| Formula | Symmetry | Case | Theory | Result |
|---|---|---|---|---|
| triclinic Zn<sub>10</sub>Cu<sub>2</sub>Zr | P-1 | Cd-on-Zn substitution (10-fold site), 1 out of 20 | DFT (LDA) | D(E) averaged from about 0.4 eV below to about 0.4 eV above E<sub>F</sub> 0.297 states/eV per atom |
| cubic copper(I) hexafluoroantimonate | Fm-3m | neutral F monovacancy, calculated in a cell of 32 atoms | DFT-PBEsol | D(E) averaged from about 0.4 eV below to about 0.4 eV above E<sub>F</sub> 0.267 states/eV per atom; spin polarization around the Fermi energy -48.85 %; total spin magnetic moment of the cell 1 μ_B; largest atomic spin magnetic moment 0.357 μ_B |
| triclinic CoAl<sub>13</sub>Nb<sub>12</sub> | P1 | intermediate pair | r2SCAN+SOC | D(E) averaged from about 0.4 eV below to about 0.4 eV above E<sub>F</sub> 0.530 states/eV per atom |
| Ba2Au3AgGa4 | P-4m2 | - | HSEsol | D(E) averaged from about 0.4 eV below to about 0.4 eV above E<sub>F</sub> 0.464 states/eV per atom |